Simulation summary

Formula  Symmetry  Case  Theory  Remark  Result
antiferrodistortive SrTiO3  -  Ni dopant on a Ti site, charge -1, spin 1/2, about C1 symmetry, nucleus: Ti with 6 O at 1.89 to 2.04 Å, 3.89 Å from the atom with the most spin  r2SCAN on HSE06 geometries  hardly checked against measurements for such a metal; some of the distortion may be the host's own; in a test radical the isotropic part was over 25% off the all-electron value  ⁴⁷Ti isotropic hyperfine coupling constant -1.21 MHz; dipolar hyperfine constant T for ⁴⁷Ti (A∥ = a_iso + 2T) 0.16 MHz
wurtzite AlN  P63mc  Ti on Al's site next to interstitial H, charge -1, spin 1/2, about Cs symmetry, nucleus: Ti with 1 H at 1.73 Å and 4 N at 1.99 to 2.13 Å, part of the defect and with the most spin  r2SCAN on HSE06 geometries  transition-metal guests' couplings missed their lab check; much of the isotropic part may be the PAW potential's error; the orbital term is left out, and may be large; in a test radical the isotropic part was over 25% off the all-electron value  ⁴⁷Ti isotropic hyperfine coupling constant 19.9 MHz
4H-SiC  -  Ti dopant on a Si site paired with a Si-on-C antisite defect, 4H polytype, charge +1, spin 1/2, on the quasi-cubic site of C and the quasi-cubic site of Si, about C3v symmetry, nucleus: Ti with 4 C at 1.97 to 2.16 Å and 4 Si at 2.49 to 2.57 Å, part of the defect, 2.49 Å from the atom with the most spin  r2SCAN on HSE06 geometries  transition-metal guests' couplings missed their lab check; much of the isotropic part may be the PAW potential's error; the orbital term is left out, and may be large; in a test radical the isotropic part was over 25% off the all-electron value  ⁴⁷Ti isotropic hyperfine coupling constant 1.96 MHz
rutile TiO2  -  Os dopant on a Ti site, charge +3, spin 1/2, about D2h symmetry, nucleus: Ti with 6 O at 1.85 to 2.07 Å, 3.07 Å from the atom with the most spin, mean of 2 alike  r2SCAN on HSE06 geometries  hardly checked against measurements for such a metal; in a test radical the isotropic part was over 25% off the all-electron value  ⁴⁷Ti isotropic hyperfine coupling constant -14.1 MHz; dipolar hyperfine constant T for ⁴⁷Ti (A∥ = a_iso + 2T) -1.62 MHz
MgO  Fm-3m  N on O's site next to Ti on Mg's site, charge 0, spin 1/2, about C4v symmetry, nucleus: Ti with 1 N at 1.89 Å and 5 O at 2.13 to 2.20 Å, part of the defect and with the most spin  hybrid DFT (HSE06)  transition-metal guests' couplings missed their lab check; much of the isotropic part may be the PAW potential's error; the orbital term is left out, and may be large  ⁴⁷Ti isotropic hyperfine coupling constant 49.4 MHz
β-Ga2O3  -  Ti dopant on a Ga site paired with a Li dopant on a Ga site, charge +1, spin 1, on the Ga site with 4 O at a mean 1.84 Å and the Ga site with 6 O at a mean 2.00 Å, about C1 symmetry, nucleus: Ti with 6 O at 1.75 to 2.21 Å, part of the defect, 4.55 Å from the atom with the most spin  PBEsol on HSE06 geometries  transition-metal guests' couplings missed their lab check  ⁴⁷Ti isotropic hyperfine coupling constant 0.00 MHz; dipolar hyperfine constant T for ⁴⁷Ti (A∥ = a_iso + 2T) -0.06 MHz